Task: estimate the r²SCAN result for the (110) face of pyrochlore Lu<sub>2</sub>Ge<sub>2</sub>O<sub>7</sub>.
Answer: surface energy 1.44 J/m^2

Q: What does r²SCAN give for the (0001) face of RuGd<sub>2</sub>O<sub>6</sub> (P-3)?
A: The surface energy is 0.86 J/m^2.

Q: What does r²SCAN give for the (201) face of Hg<sub>2</sub>Mg<sub>2</sub>Ag<sub>2</sub>Tl<sub>3</sub>NaS<sub>10</sub> (C222)?
A: The surface energy is 0.36 J/m^2.

Task: estimate the r2SCAN+rVV10 result for the (001) face of Mo<sub>3</sub>Na<sub>2</sub>Te<sub>4</sub> (P-1).
Answer: surface energy 0.42 J/m^2

Task: estimate the r²SCAN result for the (331) face of half-Heusler CoHfAs (non-spin-polarized) (remark: may be polar).
Answer: surface energy 2.17 J/m^2

Q: What does r²SCAN give for the (010) face of In<sub>9</sub>Ni<sub>4</sub>Nd<sub>11</sub> (Cmmm) (non-spin-polarized)?
A: The surface energy is 1.15 J/m^2.

Task: estimate the r2SCAN+rVV10 result for the (11-1) face of GaNi<sub>4</sub>GeSi<sub>2</sub> (Pm) (non-spin-polarized).
Answer: surface energy 2.01 J/m^2

Q: What does r²SCAN give for the (11-20) face of GdB<sub>2</sub> (P6/mmm)?
A: The surface energy is 1.84 J/m^2.

Task: estimate the r²SCAN result for the (100) surface of HgAl2S4 (I-4).
Answer: surface energy 0.54 J/m^2

Task: estimate the r2SCAN+rVV10 result for the K₂PbSnI₂Cl₄(101̄) surface (P2₁/c, #14).
Answer: surface energy 0.25 J/m^2

Q: What does r²SCAN give for the (211) face of TcZr (Pm-3m)?
A: The surface energy is 2.54 J/m^2.

Q: What does r²SCAN give for the (101) face of MnKS<sub>2</sub> (I-42d)?
A: The surface energy is 0.44 J/m^2.

Q: What does r2SCAN+rVV10 give for the (11-20) surface of rhombohedral KNbO3 (R3m)?
A: The surface energy is 1.23 J/m^2.

Task: estimate the r²SCAN result for the (001) surface of SrCd3GeS6 (Cc).
Answer: surface energy 0.47 J/m^2

Task: estimate the r2SCAN+rVV10 result for the (201) surface of CaPd6Ag (P4/mmm).
Answer: surface energy 1.45 J/m^2

Q: What does r²SCAN give for the (01-13) face of Th<sub>2</sub>KTe<sub>2</sub>Se (P-3m1)?
A: The surface energy is 0.51 J/m^2.

Q: What does r²SCAN give for the (0001) surface of Li2TlBiMgSe4 (R3m) (remark: may be polar)?
A: The surface energy is 0.45 J/m^2.

Q: What does r²SCAN give for the (110) face of AlOs<sub>2</sub>Fe<sub>2</sub>Ti<sub>2</sub>Sb (P-4m2) (non-spin-polarized) (remark: may be polar)?
A: The surface energy is 2.92 J/m^2.

Q: What does r²SCAN give for the (10-12) face of Al<sub>3</sub>Co (P6<sub>3</sub>/mmc) (non-spin-polarized)?
A: The surface energy is 1.63 J/m^2.

Task: estimate the r²SCAN result for the (10-14) face of LuLiO<sub>2</sub> (R-3m).
Answer: surface energy 0.91 J/m^2

Q: What does r²SCAN give for the (111) face of Be<sub>3</sub>Ni (Fm-3m) (non-spin-polarized)?
A: The surface energy is 2.33 J/m^2.

Q: What does r²SCAN give for the (010) face of W<sub>2</sub>NbB (Cmcm)?
A: The surface energy is 3.40 J/m^2.

Task: estimate the r2SCAN+rVV10 result for the (101) face of Li<sub>3</sub>B<sub>13</sub>N<sub>13</sub> (Pm).
Answer: surface energy 0.35 J/m^2

Task: estimate the r2SCAN+rVV10 result for the (11-4) face of Nb<sub>2</sub>LiNaTe<sub>4</sub> (C2/m).
Answer: surface energy 0.45 J/m^2

Q: What does r²SCAN give for the (011) face of CoMn<sub>3</sub>As<sub>3</sub> (Pnma)?
A: The surface energy is 0.74 J/m^2.

Task: estimate the r2SCAN+rVV10 result for the (001) face of BiLi<sub>3</sub>O<sub>4</sub> (P4<sub>2</sub>/mnm).
Answer: surface energy 0.95 J/m^2

Task: estimate the r²SCAN result for the (001) face of PtMg<sub>5</sub>Ca<sub>18</sub>O<sub>24</sub> (P-1).
Answer: surface energy 1.09 J/m^2

Task: estimate the r²SCAN result for the (011) surface of ThP2O7 (P-1).
Answer: surface energy 0.67 J/m^2

Task: estimate the r2SCAN+rVV10 result for the (0001) face of In<sub>5</sub>Tl<sub>4</sub>NaSe<sub>10</sub> (R-3m).
Answer: surface energy 0.35 J/m^2

Q: What does r²SCAN give for the (110) face of spinel SnInCuS<sub>4</sub> (Imma) (remark: may be polar)?
A: The surface energy is 0.51 J/m^2.

Q: What does r2SCAN+rVV10 give for the (110) surface of Sr2BeSb2 (Pnma)?
A: The surface energy is 0.70 J/m^2.

Task: estimate the r²SCAN result for the (110) face of Ni<sub>4</sub>YAs<sub>2</sub> (P4<sub>2</sub>/mnm) (non-spin-polarized).
Answer: surface energy 1.52 J/m^2